Simulation summary

Compound	Symmetry	Case	experiment	Functional	Remark	Formation energy [eV per atom]
Zr2Ni2In	P4/mbm	-	-	PBEsol	-	-0.6
SrCa₃Pb₁₂	#229	-	-	PBEsol	doubtful: it includes the strain energy of another functional's geometry	-0.4
PtCuAl3	P3m1	-	-	PBEsol	doubtful: it includes the strain energy of another functional's geometry	-0.6
NbSSe	#160	-	-	SevenNet-l3i5 (machine-learned potential)	doubtful: it includes the strain energy of another functional's geometry	-0.9
HfPtGe₂	#31	-	-	optB86b-vdW	doubtful: it includes the strain energy of another functional's geometry	-0.5
CdZnSnO4	Pmma	-	-	PBE	-	-1.4
Al₂PSb	#31	-	-	PET-OMAD-S+D3(BJ) (machine-learned potential)	-	-0.2
TiNbO₄	#65	-	-	LDA	-	-3.2
Bi4Sb4SeS3Te8	-	sheet	-	SevenNet-0+D3(BJ) (machine-learned potential)	-	-0.2
vacancy-ordered double perovskite Rb₂TiCl₆	#225	-	formation enthalpy = -1767 kJ/mol	LDA	-	-2.2
MgSiO₃	#12	-	MgSiO3 (phase not stated): formation enthalpy = -1548 kJ/mol (298 K)	PBE	-	-2.6
In5Ga3Te8	C2	-	-	PET-OMat-S (machine-learned potential)	-	-0.3
WGeSi	#107	-	-	LDA	doubtful: it includes the strain energy of another functional's geometry	-0.2
Sn₃SiGe₂O₁₂	#3	-	-	PBE	-	-1.6
Y₄C₄IBr₃	-	atomically thin sheet	-	r2SCAN	doubtful: it includes the strain energy of another functional's geometry	-1.3
TaSnSe₄	#10	atomically thin sheet, number of layers: 1	-	LDA	doubtful: it includes the strain energy of another functional's geometry	-0.5
Sr₃HfTa₂O₉	#65	-	-	MACE-MPA-0 (machine-learned potential)	-	-3.2
Y2Sc3AlIn2N8	Pmm2	-	-	PBE	-	-1.1
ZrTaC₂	#166	-	-	SevenNet-0 (machine-learned potential)	-	-0.8
GeSi₃	#156	-	-	PBE	-	0.0
hexagonal MnFeP	#189	-	-	PBEsol	-	-0.6
Sn₂Ge₆TeSSe₆	#8	-	-	PBE	doubtful: it includes the strain energy of another functional's geometry	-0.3
BaCa₂F₆	#164	-	-	PBEsol	-	-3.9
LaThRu₆B₄	#191	-	-	PET-MAD-S 1.6 (machine-learned potential)	-	-0.5
Al₅InP₄As₂	#8	-	-	PBE+D3(BJ)	doubtful: it includes the strain energy of another functional's geometry	-0.4
Si₅GeC₆	#157	-	-	PET-OMat-S (machine-learned potential)	-	-0.2
CoNiSnSi	#99	-	-	PBE	-	0.0
Cd₃Br₂Cl₄	#2	-	-	LDA	-	-1.4
Ru₂Fe₄Co₅Ni	#139	-	-	PBEsol	-	0.1
CdMgTe₂	#156	-	-	PBE	-	-0.7
PtTe	#166	atomically thin sheet, number of layers: 1	-	r2SCAN	doubtful: it includes the strain energy of another functional's geometry	-0.3
Sc₄AlInN₆	#8	-	-	PBE	doubtful: it includes the strain energy of another functional's geometry	-1.3